Computed values

PBE run on NiCo7Fe8 [P4/mmm], -3% (001) biaxial strain finished: lattice constant a = 2.762 Å, c-axis lattice parameter = 23.80 Å, crystallographic density Dx = 8.395 g/cc, mean nearest-neighbour distance = 2.450 Å, shortest Ni–X distance (X in the first shell) = 2.505 Å, first-shell Ni bond distance (max.) = 2.505 Å
PBE run on indium(III) phosphide [P63mc], constrained to the InAs lattice finished: C44 = 24.21 GPa, Poisson's ratio (Hill) = 0.169, aggregate compressional wave velocity VP = 4.132 km/s, transverse acoustic velocity vT in polycrystalline form = 2.609 km/s, ΘD (elastic) = 276.2 K; vs expt.: unstrained InP (F-43m): Poisson's ratio = 0.36, longitudinal speed of sound = 5.13 km/s, Debye temperature = 425 K; unstrained InP (zincblende, F-43m): transverse speed of sound = 3.1 km/s (300 K)
r2SCAN run on Hf2SnPb3O9 [P4/mmm] (remark: doubtful: it includes the strain energy of another functional's geometry) finished: E_form = -2.34 eV/atom
PBE run on ordered HfGa0.5Al0.5 [Cmmm], +2% equibiaxial strain in (010), other strain components zero (remark: doubtful) finished: Fermi-surface average of vF = 4.342 10⁵ m/s